At the r2SCAN level, Sb incorporated on the N sublattice (Sb_N) in wurtzite aluminum nitride [P63mc, #186] (total magnetization (μB): 3 for q = +3, 2 for q = +2) (remark: the spin is unsure; such values missed their lab check) shows a photoluminescence linewidth at 0 K for recombination of a conduction-band electron with the defect in charge state +3 of 0.49 eV.
According to DD-r2SCAN, the C-Ti pair (C_Si–Ti_Si) in β-silicon nitride (overall spin moment 0 μB when the defect charge is -2, 1 μB when it is -3, metastable arrangement when it is -3) (remark: the spin is unsure; such values missed their lab check) has a photoluminescence linewidth at 0 K for recombination of a conduction-band electron with the defect in charge state -2 of 0.54 eV and a PL FWHM (0 K, hole capture, initial charge -3) of 0.55 eV.
According to r2SCAN, the P-vacancy pair (P_Si–V_Si) in zinc-blende Si0.5Ge0.5 (ordered-alloy cell, N↑ − N↓ equivalent to 0 μB with defect charge +1 and 1 μB with defect charge 0) (remark: the same atoms are lower as another defect; the spin is unsure; such values missed their lab check) has a photoluminescence linewidth at 0 K for recombination of a conduction-band electron with the defect in charge state +1 of 0.06 eV.
According to r2SCAN, Si on C's site next to interstitial O in 4H-SiC [P63mc] (on the quasi-cubic site of C, net spin 0 μB at charge +2 and 1 μB at charge +1, in a metastable form at charge +2) (remark: one charge is never the lowest (negative U); such values missed their lab check) has a photoluminescence linewidth at 0 K for recombination of a conduction-band electron with the defect in charge state +2 of 0.26 eV.